Within DFT (LDA), MgZrN₂ (R3̄m) is found to have a computed smallest direct gap of 2.001 eV.

Y4AsO4Cl (P2/m) was studied in PBE0@PBE, where its computed smallest direct gap equals 2.669 eV.

Within HSE06@PBE, cubic CaSnO₃ is found to have a computed smallest direct gap of 4.977 eV.

Na₆S₂HCl (C2) was studied in PBE+D4, where its computed smallest direct gap equals 2.752 eV.